Q: What does r²SCAN give for an H atom (neighbours Ga at 1.61 Å (which has 3 O), Zn at 1.79 Å (4 O); nearest O at 2.71 and 2.76 Å) at an O vacancy holding two H (charge 0; as two H on metals; the missing O was bonded to 2 Ga and 1 Zn; nearest metals Zn at 1.9 Å, Ga at 1.9 Å, Ga at 2.1 Å, Ga at 3.0 Å and Ga at 3.1 Å) in amorphous phase of In-Ga-Zn-O with 1:1:4 cation stoichiometry (remark: such values missed their lab check, which had only other elements; a learned potential made the glass; includes a lasting rearrangement of the glass)?
A: The ²H QCC (C_Q) is 0.090 MHz and the asymmetry η_Q of the quadrupole coupling tensor is 0.11.

Task: estimate the DD-PBE0 on HSE06 geometries result for a Hᵢ-C_Si pair in β-trisilicon tetranitride (P6₃/m) (charge 0, spin 1/2, about Cs symmetry, nucleus: N with 1 C at 1.47 Å and 2 Si at 1.77 to 1.80 Å, 1.47 Å from the atom with the most spin, mean of 2 alike) (remark: this charge is never the stable one; the sign means little, as η is near 1).
Answer: quadrupolar coupling constant C_Q for nitrogen-14 -3.61 MHz

Q: What does r²SCAN give for an unsupported (111) film with a thickness of 1.12 nm, made of ruthenium monoaluminide (Pm3̄m) (thickness 13 atomic layers, two Al-terminated surfaces, plus an ordered top-side N adlayer, areal density 6.5 at./nm²) (remark: the adsorbed layer is unstable against desorbing as molecules)?
A: The relaxed interlayer spacing d_1,2 (layers numbered from the top) is 0.921 Å, the relaxed interlayer spacing d_2,3 (layers numbered from the top) is 0.772 Å and the relaxed interlayer spacing d_3,4 (layers numbered from the top) is 0.812 Å.

Task: estimate the rev-vdW-DF2 result for the reaction SiHCl* → SiCl* + H* on Si-terminated TiSi(210) (axes b < c < a).
Answer: silicon-hydrogen distance in the activated complex (bond being broken) 2.17 Å, ν_imag of the transition state (magnitude, slab frozen) 413 1/cm, net charge on the adsorbate at the saddle point (Bader partitioning) -0.75 e and zero-point energy correction to the forward activation energy -0.08 eV

Q: What does r²SCAN give for V_O–2F complex near the interface of a-SiO₂ on a-InGaZnO₄ (d_int = 5.6 Å (in a-SiO₂, from interface #1)) (remark: one site in one model; includes a wider rearrangement of the stack; not checked against measurements)?
A: The E_B (bound if positive) relative to 2 separate interstitial F atoms at 3.8 Å in a-SiO₂, for E_F = E_VBM(a-InGaZnO₄) is 2.94 eV.

Task: estimate the r²SCAN ΔSCF on r²SCAN+rVV10 geometries result for a Sn atom (in a molecule with no bond to the surface; bonded to 4 N) of intact adsorbed Sn(NMe2)4 on amorphous SiO2 with 4.1 Si-CH3 per nm² (coverage 0.69 per nm²) (remark: its lab check passed, but had no case like this; one small patch, and a learned potential made the glass; its calibration, in a metal, may not carry over).
Answer: E_B(Sn 3d5/2) (adsorbate-free surface E_vac = 0, calibrated to one experimental line) 490.90 eV

Q: What does r²SCAN+rVV10 give for the reaction SiH3Cl(g) → SiH2Cl* + H* (dissociative adsorption) at two neighbouring top atoms (bare Si and bare Si) on otherwise H-covered Si(111) (1.15 nm² cell)?
A: The Si-Si internuclear distance across the new bond in the optimized product structure is 2.34 Å and the product-state bond length of the newly formed H–Si bond is 1.49 Å.

Task: estimate the r²SCAN+rVV10 result for S adsorbed on free-standing single-layer 2H-MoS₂.
Answer: most stable charge state for E_F at midgap 0.00 e

Task: estimate the HSE result for w-Ga₀.₇₅Sc₀.₂₅N:Al with Al at 50% of cation sites (stress-free, Al₂₄Sc₁₂Ga₁₂N₄₈ SQS supercell, one configuration) (remark: the same calculation in r2SCAN+rVV10 missed its lab check).
Answer: high-frequency dielectric constant perpendicular to the c axis 4.83 and out-of-plane optical dielectric constant (parallel to c) 5.00

Q: What does transition-state theory on r²SCAN+rVV10 give for one NH3 molecule in sp²-bonded amorphous phase of BN (at one cell's bottleneck, in a ring of 7 B and 7 N atoms, centred 1.29 Å from the nearest atom of the undisturbed glass, closest contact N to B 1.45 Å) (remark: not checked against measurements; the glass is a bond-switching model; bonds of the glass change; for the intact gas, which may also react with the glass; a lower path may be missing; uncertain by an order of magnitude or more; a real film may be far more permeable)?
A: The base-10 logarithm of the gas permeability of that cell in mol/(m·s·Pa) at 200 °C in the dilute limit is -49.5 and the base-10 logarithm of the gas permeability of that cell in mol/(m·s·Pa) at 400 °C in the dilute limit is -39.6.

Q: What does RPBE//rev-vdW-DF2 give for the reaction Al(CH3)3Cl* → Al(CH3)3* + Cl* on Rh(211) (remark: a pose with a barely broken bond is lower; the saddle is mainly another motion than the bond's breaking; further bonds break past the saddle)?
A: The E_TS − E_IS, with the adsorbed reactant as initial state is 0.06 eV.

Q: What does ωB97M-V/SMD//B3LYP-D4 with no outer waters give for Ga(CH₄N₂O)(H₂O)₅³⁺ (aq) (octahedral, singlet, ligand bound by 1 carbonyl O; ligand, in any protonation state: urea)?
A: The HOMO energy is -10.705 eV, the LUMO energy (may be a diffuse state) is 0.123 eV, the continuum solvation free energy ΔG_solv is -1834.8 kJ mol⁻¹ and the total dipole moment (COM origin) is 6.89 D.

Task: estimate the HSE result for C on O's site in monoclinic HfO2 (P21/c) (threefold O site, charge +4, C relaxed off the site, like an interstitial beside a vacancy).
Answer: shortest C–O distance among the neighbors of C and of its initial site 1.30 Å, C–O stretching force constant for the nearest O among the neighbors of C and of its initial site 36.4 eV/Å², carbon–oxygen separation (2nd closest O atom neighbouring C or its initial position) 1.31 Å, k_stretch(C–O) for the 2nd nearest O neighbouring C or its starting site 34.2 eV/Å², d(C–O) for the 3rd closest O neighboring C or its starting site 2.38 Å and stretching constant k(C–O) for the 3rd nearest O among atoms neighboring C or its starting site 0.0 eV/Å²

Q: What does DD-PBE0 give for the N-for-O substitution in amorphous In-Ga oxide with 1 In to every 5 Ga (O site originally coordinated by three Ga at 1.85, 1.90 and 1.91 Å, Fermi level at the CBM, relative to ½N₂ and ½O₂) (remark: a learned potential made the glass; not checked against measurements, and a related check on crystals missed; one site in one model)?
A: The formation energy of the defect in the +1 charge state is 6.32 eV and the formation energy of the defect in the -1 charge state is 2.03 eV.

Q: What does r²SCAN+rVV10 give for the reaction Al* + F* + iPrOH(g) → Al(OiPr)* + HF(g) at a top Al atom (originally bonded to 3 O and 3 F) on fluorinated α-Al₂O₃(0001) with 15.3×10¹⁴ F/cm² (surface unit cell of 1.37 nm²) (remark: not checked against measurements)?
A: The reaction energy for uptake of the ligand is 0.27 eV.

Task: estimate the ωB97M(2)//PBE0-D3(BJ) result for the gas-phase reaction Rh(CH2CHCH2)3 → Rh(CH2CHCH2) + CH2CHCH2CH2CHCH2 (remark: the same calculation in ωB97M-V missed its lab check on main-group barriers; the saddle lies below the separated products).
Answer: activation enthalpy ΔH‡ at 298 K, one step 120.3 kJ mol⁻¹

Q: What does r²SCAN-D4//ωB97X-D3(BJ) give for the gas-phase ion-pair formation e⁻ + Rh(CO)2(NO) → Rh(CO)(NO)⁻ + CO⁺ + e⁻ (remark: not checked against measurements)?
A: The 0 K thermochemical limit for the reaction is 13.89 eV.

Task: estimate the r²SCAN with half a core hole result for an O atom (neighbours Ga at 1.87 Å (which has 4 O), Ga at 1.90 Å (4 O), In at 2.13 Å (5 O); 2.42 Å from the defect) at an O vacancy (charge +2; the missing O was bonded to 3 In and 1 Ga; nearest metals In at 2.2 Å, Ga at 2.4 Å, In at 2.4 Å, In at 2.6 Å and Ga at 3.4 Å) in InGaZnO₄ in the amorphous phase (1 eV broadening, energies calibrated against the measured ZnO peak) (remark: not checked against measurements; a learned potential made the glass).
Answer: X-ray absorption cross-section σ at O K-edge peak 1 of 2 1.58 Mb and oxygen K-edge photoabsorption cross section at peak 2 of 2 0.84 Mb

Q: What does B3LYP-D4/C-PCM give for the intermediate in the aqueous cleavage of the Ti-N bond of TiF3-NH2 (a cluster model of the oxidised surface of a nitride of Ti) by HF with H3O⁺ (3 further explicit waters, etchant at 1 mol/L, its parts already together, a path on which the metal first binds the new group; at this point: with the bond whole and a new group other than water on the metal)?
A: The Ti–N_LG distance (LG: leaving group) is 2.199 Å, the new-bond length d(Ti–O) is 2.111 Å and the ∠(new ligand–central atom–leaving group) is 86 degrees.

Q: What does CCSD(T)//ωB97X-D3(BJ) give for the gas-phase dissociative ionization e⁻ + SiF3(OEt) → SiF3 + OEt⁺ (rearranged) + 2 e⁻ (remark: not checked against measurements)?
A: The 0 K thermochemical limit for the reaction is 11.81 eV.

Q: What does r²SCAN+rVV10 give for (Al, Ta) co-doped rutile TiO₂ with 1 Al and 1 Ta on Ti sites in 8 formula units (lowest-energy arrangement considered, -2% biaxial epitaxial strain, (110) film, space group Cm, No. 8) (remark: not checked against measurements; for one orientation of the dopants)?
A: The Al-site ECoN is 6, the maximum Al displacement from the ideal position is 0.01 Å, the average Ta–ligand bond length is 1.956 Å, the shortest Ta–ligand distance is 1.917 Å, the Ta-site ECoN is 5.9 and the maximum Ta displacement from the ideal position is 0.10 Å.

Task: estimate the scalar-relativistic ωB97M-V result for an isolated pair of neutral Y and W atoms (lowest electronic state found, classical scattering by the repulsive part of the potential, by centre-of-mass energy) (remark: not checked against measurements).
Answer: diffusion cross section at 100 eV 4.90 Å², diffusion cross section at 300 eV 3.23 Å², diffusion cross section at 1000 eV 1.87 Å² and diffusion cross section at 3000 eV 1.03 Å²

Task: estimate the GGA-PBEsol result for P21/c Hf₀.₂₅Zr₀.₇₅O₂ with 6.25% of the cations replaced by Ge (stress-free, Zr₂₃Hf₇Ge₂O₆₄ SQS supercell, one configuration).
Answer: mean static dielectric constant at fixed strain 20.0, smallest principal component of the clamped static dielectric tensor 16.8, intermediate principal component of the static permittivity tensor (clamped) 20.5 and highest principal component of the static clamped-strain permittivity 22.6

Q: What does harmonic transition-state theory on r²SCAN+rVV10//rev-vdW-DF2 give for the reaction Ru(PhEt)(chd)* + O* → Ru(chd)* + cyclo[C(CH2CH3)(O)CHCHCHCHCH]* on Ru(0001) precovered with 7.5 O per nm² (1.59 nm² cell, PhEt: ethylbenzene, chd: 1,3-cyclohexadiene) (remark: the same calculation in rev-vdW-DF2 missed its lab check on clean surfaces' barriers; only an estimate, as no saddle converged; may be too fast, as any rise to the separated fragments isn't counted)?
A: The 200 °C forward rate constant per site at unit coverages, log10(k/s⁻¹) is -12.9, the 300 °C forward rate constant per site at unit coverages, log10(k/s⁻¹) is -8.4 and the 400 °C forward rate constant per site at unit coverages, log10(k/s⁻¹) is -5.2.